First-principles data

[r²SCAN] gallium zinc oxide (amorphous, 5 Ga per 1 Zn), Ga atom (bonded to 4 O; 3.87 Å from the defect) at an O vacancy holding one H (charge +1; as H on metal; the missing O was bonded to 3 Ga; nearest metals Ga at 1.7 Å, Ga at 1.8 Å, Ga at 2.2 Å, Ga at 3.5 Å and Ga at 3.5 Å) (remark: not checked against measurements; a learned potential made the glass; without the cell's charged background, about 0.2 eV higher per unit of positive charge; with the core hole its sign may differ): initial-state Ga 1s binding energy relative to the average for gallium in the defect-free film = 0.60 eV, initial-state Ga 1s core-level shift (CLS) from the same atom's binding energy in the pristine structure = 0.45 eV